Q: What does DD-PBE0 on r²SCAN geometries give for Ni interstitial in a-Zn2SiO4 (net charge -1, Fermi energy at midgap, cell average over ground-state sites) (remark: not checked against measurements; a learned potential made the glass)?
A: The dissolution energy with respect to a free Ni atom is -0.18 eV.

Q: What does DFT-PBEsol give for the band of the O-H stretch of hydrogen-bonded OH bonded to two Zn (one mode per cell) at the reacting site after the step O-HfCl3* + H2O → O-HfCl2(OH)* + HCl (earlier: HfCl4 binds at O-H and loses Cl as HCl) on amorphous InGaZnO4 with 6.9 OH per nm² (1.2 nm² cell) (remark: such values missed their lab check in r2SCAN+rVV10; one small patch, and a learned potential made the glass; other bonds also changed, which the equation doesn't show; the product may have lower forms)?
A: The band position (harmonic approximation) is 3288 1/cm.

Task: estimate the r²SCAN with a full core hole result for an O atom (neighbours Ga at 1.77 Å (which has 4 O), Ga at 1.82 Å (3 O); 2.96 Å from the defect) at an O vacancy (charge 0; the missing O was bonded to 3 Ga; nearest metals Ga at 1.5 Å, Ga at 1.5 Å, Ga at 3.4 Å, Ga at 3.7 Å and Ga at 3.7 Å) in amorphous In-Ga oxide (In:Ga = 1:5) (1 eV broadening, energy scale calibrated to ZnO's measured peak) (remark: not checked against measurements; a learned potential made the glass; includes a lasting rearrangement of the glass).
Answer: σ_peak (O K-edge absorption, 1st of 5 peaks) 0.69 Mb, maximum cross-section σ_max of O K-edge absorption peak 2 of 5 0.71 Mb, σ_peak (O K-edge XAS, peak 3 of 5) 0.73 Mb, O K-edge XAS peak cross-section (peak 4 of 5) 0.57 Mb and O K-edge XAS peak cross-section (peak 5 of 5) 0.49 Mb

Task: estimate the RPBE result for the vacancy-tantalum pair (V_Ni–Ta_Ni) in fcc Ni (in the most stable geometry along its diffusion pathway).
Answer: local magnetic moment on the solute atom -0.2 Bohr magnetons and change in total magnetic moment due to the defect -5.0 Bohr magnetons

Task: estimate the rev-vdW-DF2 result for CH3C(CH2)CH2* → CH2CCH2* + CH3* on the Al/Cu-terminated η2-CuAl(001) surface, indexed with b < c < a (remark: not checked against measurements).
Answer: energy change of the surface reaction, each species adsorbed on its own -0.02 eV

Task: estimate the r²SCAN+rVV10 result for the reaction O-H* + AlMe3 → O-AlMe2* + CH4 (first ligand exchange) on amorphous Al2O3 with 7.2 OH/nm² (1.11 nm² surface cell) (remark: this method missed its lab check on barriers; one patch of a glass that a learned potential made).
Answer: activation energy with respect to the adsorbed reactant 0.34 eV, apparent activation energy (TS relative to the separated reactants) -1.53 eV and reverse activation barrier measured from the adsorbed final state 2.05 eV

Task: estimate the r²SCAN+rVV10 result for the reaction Si-O + H2 → Si-H + H-O of one molecule with one Si-O bond in glassy Al2SiO5 (bond length 1.57 Å, one bond selected for a low transition-state energy, attacked Si (CN: 4 O), leaving O (CN: 1 Si, 1 Al) at 147° to the Si–O bond, molecule beside the bond, not yet reacted) (remark: a learned potential made the glass).
Answer: distance between the attacked Si and the leaving O 1.57 Å, Si–H distance (attacked atom to the molecule's attacking atom) 2.82 Å, H···H distance (attacking atom of the molecule to transferred atom) 0.75 Å and O(leaving)–H(transferred) distance 2.42 Å

Task: estimate the RPBE//r²SCAN+rVV10 result for the etch step SF6(g) → 2 F (each on 1 Ta) + SF4 (on 1 Ta), where the SF4 is held only through its F, with no bond from its S to the surface (SF6 breaking its S-F bond) on adsorbate-free TaC(100) (1.29 nm² surface cell) (remark: not checked against measurements).
Answer: E(product) − E(separated reactants) -4.83 eV

Q: What does DFT-r2SCAN give for the 10 O atoms (those within 4 Å of the defect) at an O vacancy (charge +2; the missing O was bonded to 4 Zn; nearest metals Zn at 1.9 Å, Zn at 2.2 Å, Zn at 2.5 Å, Zn at 2.5 Å and Zn at 3.3 Å) in amorphous In-Zn mixed oxide with a molar In-to-Zn ratio of 1:5 (remark: not checked against measurements; a learned potential made the glass; without the cell's charged background, about 0.2 eV higher per unit of positive charge)?
A: The mean initial-state ΔEB(O 1s) relative to the same atoms with no defect is 0.37 eV.

Task: estimate the binary-encounter-Bethe (BEB) theory on G0W0 levels//ωB97X-D3(BJ) result for gaseous OsI4 (name: osmium tetraiodide) (remark: not checked against measurements).
Answer: peak total electron-impact ionisation cross-section 29.1 Å² and electron energy at the ionization cross section maximum 54 eV

Q: What does DFT-HSE06 give for Be on C's site next to Mg on C's site in C (space group Fd-3m) (charge -1, spin 1/2, about Cs symmetry, nucleus: C with 4 C at 1.53 to 1.55 Å, 2.37 Å from the atom with the most spin)?
A: The isotropic ¹³C hyperfine coupling constant is 25.8 MHz, the dipolar ¹³C hyperfine coupling constant T (A∥ = a_iso + 2T) is 4.29 MHz, the net unpaired spin inside the atomic Voronoi polyhedron is 0.032 electrons, the s-projected spin magnetization within the atom's PAW sphere is 0.004 electrons and the l = 1 component of the spin population in the atom's PAW sphere is 0.021 electrons.

Task: estimate the r²SCAN with half a core hole result for an O atom (of a hydroxyl; neighbours Zn at 2.02 Å (which has 4 O), Ga at 2.03 Å (5 O), In at 2.30 Å (6 O); H at 0.971 Å; 0.97 Å from the defect) at interstitial H (charge +1; as a hydroxyl; nearest metals Ga at 2.4 Å, In at 2.5 Å, Ga at 2.5 Å, Zn at 2.6 Å and Ga at 2.9 Å) in amorphous In-Ga-Zn oxide (In:Ga:Zn = 2:2:1) (remark: such values missed their lab check; a learned potential made the glass).
Answer: oxygen K-edge absorption threshold shift ΔE relative to the same atom in the absence of the defect 1.63 eV and ΔE_centroid (O K-edge XAS, relative to the same atom without the defect) 1.09 eV

Task: estimate the DFT-PBEsol result for the band of the symmetric N-C stretch of CH3 bonded to N (3 modes per cell) at the reacting site after the step Ge-O-H* + Hf(NMe2)4 → Ge-O-Hf(NMe2)3* + HNMe2 (earlier: GeCl4 binds at O-H and loses Cl as HCl, then H2O replaces the grafted group's Cl with OH, releasing HCl (three times)) on α-cristobalite SiO2(101) with 4.9 single silanols per nm² (1.6 nm² cell) (remark: not checked against measurements; the product may have lower forms; rough, from few k-points).
Answer: total in-plane IR intensity per cell (both components added) 400 km/mol

Q: What does HSE06 (partly with r²SCAN force constants) + T-matrix and Boltzmann transport give for a substitutional chromium impurity at the gallium site (Cr_Ga) in wurtzite GaN (charge q = 0, 2S = 3, n_def = 1×10²⁰ cm⁻³) (remark: the same calculation in r2SCAN missed its lab check; leaves out scattering by the defect's spin or reorientation; from a small supercell, whose images affect the defect strongly; the force constants are rough)?
A: The mean rate of pure mass-difference scattering of phonons by defects at 1 THz is 0.0028 ns⁻¹, the mean rate of pure mass-difference scattering of phonons by defects at 1.5 THz is 0.014 ns⁻¹, the mean rate of pure mass-difference scattering of phonons by defects at 2 THz is 0.046 ns⁻¹, the mean rate of pure mass-difference scattering of phonons by defects at 3 THz is 0.26 ns⁻¹, the mean rate of pure mass-difference scattering of phonons by defects at 4 THz is 1.2 ns⁻¹ and the mean rate of pure mass-difference scattering of phonons by defects at 6 THz is 9.6 ns⁻¹.

Task: estimate the LC-ωPBE-D3(BJ)/SMD//B3LYP-D4 with no outer waters and a literature proton hydration energy result for the aqueous equilibrium [Y(C2H6O7P2)(H2O)7]⁺ ⇌ [Y(C2H5O7P2)(H2O)6] + H2O + H⁺ (ligand, in any protonation state: 1-hydroxyethane-1,1-diphosphonate) (remark: the same calculation in ωB97M-V/SMD missed its lab check; the method's mean absolute error on like measurements is 4.1 log units).
Answer: negative base-10 logarithm of the acid dissociation constant at 25 °C 4.1

Task: estimate the RPBE//rev-vdW-DF2 result for the dissociation of adsorbed Si3H8 into adsorbed SiH3SiHSiH3 and H on the Br-covered, Si-terminated TaSi2(10-12) surface (7.9 Br nm⁻²) (surface cell area 1.53 nm²) (remark: the surface itself rearranges; an adsorbed state may be short-lived; the layer has a lower arrangement that the search missed; the layer rearranges into a higher form than its reference, and a lower one may exist; may include a further rebuilding of the surface; only an estimate, as no saddle converged).
Answer: reverse activation energy relative to the separately adsorbed products 1.28 eV